Calculated properties

Task: estimate the hybrid DFT (HSE06) result for the neutral Ni vacancy (V_Ni) (next to 6 Co, 2 Ni and 4 Ru) in Ru₂Co₃Ni₂ [#8] (28-atom cell).
Answer: electronic density of states near the Fermi level (within about 0.4 eV) 0.391 states/eV per atom, DOS spin polarization near E_F -24.62 %, total magnetization of the cell 41.9 Bohr magnetons and largest on-site spin moment 2.322 Bohr magnetons

Q: What does r2SCAN+SOC give for WAl₅ [#2]?
A: The electronic density of states near the Fermi level (within about 0.4 eV) is 0.248 states/eV per atom.

Q: What does vdW-DF3-opt1 give for Ti₂V₁₁ [#166]?
A: The electronic density of states near the Fermi level (within about 0.4 eV) is 1.311 states/eV per atom.

Q: What does r2SCAN+SOC give for Hf substituting for Zr (Hf_Zr) (site 1 of 2) in Zr₂Ti₃NbN₆ [#156] (1 in 8)?
A: The electronic density of states near the Fermi level (within about 0.4 eV) is 0.391 states/eV per atom.

Task: estimate the DFT (PBEsol) result for Zr substituting for Ca (Zr_Ca) in CaLaAl₂Si₂ [#164] (1 in 4).
Answer: electronic density of states near the Fermi level (within about 0.4 eV) 0.382 states/eV per atom

Task: estimate the hybrid DFT (HSE06) result for Rh substituting for Pt (Rh_Pt) in PtAgF₄ [#69] (1 in 4) (remark: doubtful: it relaxed to a cell whose proportions differ from the given one's by over 8%).
Answer: electronic density of states near the Fermi level (within about 0.4 eV) 0.010 states/eV per atom, total magnetization of the cell 5 Bohr magnetons and largest on-site spin moment 1.394 Bohr magnetons

Task: estimate the DFT (PBEsol) result for SrCo₅P₂ [#71].
Answer: electronic density of states near the Fermi level (within about 0.4 eV) 1.166 states/eV per atom, Hill shear modulus 92.16 GPa, modulus of elasticity (Hill average) 232.4 GPa, largest normal-mode wavenumber at the simulation cell's Brillouin-zone center 457.8 1/cm, Hill-averaged Poisson ratio 0.261 and longitudinal wave velocity of the polycrystalline aggregate 6.266 km/s

Q: What does DFT (r2SCAN) give for the neutral H interstitial (Hᵢ) in Ta₁₃W₃ [#38] (32-atom cell)?
A: The electronic density of states near the Fermi level (within about 0.4 eV) is 1.029 states/eV per atom.

Task: estimate the DFT (PBEsol) result for In substituting for Si (next to 3 C and 1 Ge) in SnSi3C2Ge2 [P3m1] (1 in 12).
Answer: electronic density of states near the Fermi level (within about 0.4 eV) 0.088 states/eV per atom

Q: What does DFT (PBEsol) give for a neutral V-on-Sc antisite in ScVF6 [Fm-3m] (32-atom cell)?
A: The electronic density of states near the Fermi level (within about 0.4 eV) is 0.509 states/eV per atom, the DOS spin polarization near E_F is 100 %, the total magnetization of the cell is 10 Bohr magnetons and the largest on-site spin moment is 1.648 Bohr magnetons.

Q: What does optPBE-vdW give for AgCu₄AuSn₂ [#38]?
A: The electronic density of states near the Fermi level (within about 0.4 eV) is 0.266 states/eV per atom.

Task: estimate the HSEsol result for the neutral Ru vacancy (V_Ru) in Ti₂MoRu [#123] (32-atom cell).
Answer: electronic density of states near the Fermi level (within about 0.4 eV) 0.758 states/eV per atom

Q: What does hybrid DFT (HSE06) give for neutral interstitial C (Cᵢ) in Ti₆CO₂ [#58] (36-atom cell) (remark: doubtful: a label or description may not fit the structure that was computed)?
A: The electronic density of states near the Fermi level (within about 0.4 eV) is 0.423 states/eV per atom.

Q: What does DFT (PBEsol) give for Co substituting for Pd (Co_Pd) in LaPdCuSn₂ [#67] (1 in 6)?
A: The electronic density of states near the Fermi level (within about 0.4 eV) is 0.478 states/eV per atom.

Task: estimate the DFT (PBEsol) result for the neutral Ga vacancy (V_Ga) (next to 4 P) in Ga₄NP₂Sb [#25] (32-atom cell).
Answer: electronic density of states near the Fermi level (within about 0.4 eV) 0.188 states/eV per atom

Q: What does HSE12s give for YTiCu₆ [#25]?
A: The electronic density of states near the Fermi level (within about 0.4 eV) is 0.457 states/eV per atom.

Task: estimate the BLYP result for Nb₈Mn₃Fe₅ [#221].
Answer: electronic density of states near the Fermi level (within about 0.4 eV) 0.881 states/eV per atom, DOS spin polarization near E_F 41.88 % and largest on-site spin moment 1.266 Bohr magnetons

Task: estimate the hybrid DFT (HSE06) result for a neutral Ir-on-Rh antisite (Ir_Rh) in ScIrRh₆ [#225] (32-atom cell).
Answer: electronic density of states near the Fermi level (within about 0.4 eV) 0.619 states/eV per atom

Q: What does DFT (PBEsol) give for Br substituting for O (Br_O) in cubic nickel monoxide (1 in 16) (remark: not the ground state; doubtful: the moment doesn't fit the electron count, so bands are partly filled on this k-mesh)?
A: The electronic density of states near the Fermi level (within about 0.4 eV) is 0.598 states/eV per atom, the DOS spin polarization near E_F is -18.61 %, the total magnetization of the cell is 7.875 Bohr magnetons and the largest on-site spin moment is 1.327 Bohr magnetons.

Task: estimate the rVV10 result for Sn₂Te₃S [#42].
Answer: electronic density of states near the Fermi level (within about 0.4 eV) 0.336 states/eV per atom, Hill shear modulus 7.26 GPa, modulus of elasticity (Hill average) 20.05 GPa, largest normal-mode wavenumber at the simulation cell's Brillouin-zone center 268.6 1/cm, enthalpy of mixing ΔH_mix from the P42/nmc end members SnS₂ and SnTe₂ 18.38 meV per atom and Hill-averaged Poisson ratio 0.381

Task: estimate the DFT (r2SCAN) result for Sc3MnCu2Pb3 [Amm2].
Answer: electronic density of states near the Fermi level (within about 0.4 eV) 0.446 states/eV per atom, DOS spin polarization near E_F -45.25 % and largest on-site spin moment 3.808 Bohr magnetons

Task: estimate the DFT (r2SCAN) result for Ir substituting for Ni (Ir_Ni) in rhombohedral trinickel carbide (1 in 24).
Answer: electronic density of states near the Fermi level (within about 0.4 eV) 0.591 states/eV per atom

Task: estimate the r2SCAN+rVV10 result for a neutral Ni-on-Sb antisite (Ni_Sb) in Ni₉SiSb₂ [#123] (48-atom cell).
Answer: electronic density of states near the Fermi level (within about 0.4 eV) 0.737 states/eV per atom, DOS spin polarization near E_F -9.49 %, total magnetization of the cell 1.231 Bohr magnetons and largest on-site spin moment 0.819 Bohr magnetons

Q: What does AM05 give for Pb substituting for In in LaNi2In [Pmma] (1 in 8)?
A: The electronic density of states near the Fermi level (within about 0.4 eV) is 0.683 states/eV per atom.

Q: What does HISS give for HfTa₃V₈ [#156]?
A: The electronic density of states near the Fermi level (within about 0.4 eV) is 0.918 states/eV per atom.

Task: estimate the DFT (r2SCAN) result for Pd substituting for Au in La2AuIn8 [P4/mmm] (1 in 4).
Answer: electronic density of states near the Fermi level (within about 0.4 eV) 0.418 states/eV per atom

Q: What does DFT (PBEsol) give for Mn substituting for vanadium (Mn_V) in A15 V₃Pd (1 in 24)?
A: The electronic density of states near the Fermi level (within about 0.4 eV) is 1.317 states/eV per atom, the DOS spin polarization near E_F is -0.46 % and the largest on-site spin moment is 1.921 Bohr magnetons.

Q: What does rev-vdW-DF2 give for C substituting for Si (C_Si) in Sc₄Si₃ [#220] (1 in 12)?
A: The electronic density of states near the Fermi level (within about 0.4 eV) is 0.506 states/eV per atom.

Q: What does HISS give for the neutral Sc vacancy (V_Sc) in Sc₂ZrO [#65] (36-atom cell)?
A: The electronic density of states near the Fermi level (within about 0.4 eV) is 0.617 states/eV per atom.

Task: estimate the DFT (PBEsol) result for Cd substituting for Au in Ba2LaAu [P4mm] (1 in 8).
Answer: electronic density of states near the Fermi level (within about 0.4 eV) 1.319 states/eV per atom

Q: What does DFT (r2SCAN) give for neutral interstitial Ba (Baᵢ) in Ba₂ScZrO₆ [#225] (30-atom cell)?
A: The electronic density of states near the Fermi level (within about 0.4 eV) is 0.576 states/eV per atom.

Task: estimate the rVV10 result for TiTe (titanium(II) telluride) [#129].
Answer: electronic density of states near the Fermi level (within about 0.4 eV) 0.860 states/eV per atom